| formula | symmetry | system | method | remark | binding energy to the dislocation (positive = attractive) for a mid-gap Fermi level, charge state -1 at the core and +1 in the bulk [eV] |
|---|---|---|---|---|---|
| hexagonal silicon carbide | P6<sub>3</sub>mc | Na interstitial at a threading edge dislocation, 4H polytype, b = 1/3⟨11-20⟩, line direction [0001], slip plane (1-100), lowest-energy core found, defect spacing 10.1 Å along the line | dielectric-dependent r²SCAN hybrid on r²SCAN geometries | the same calculation in r2SCAN missed its lab check in Si; the clean core has a lower form, which was corrected for; may not be converged with the cell's size; a better reconstructed core would probably bind less | 5.96 |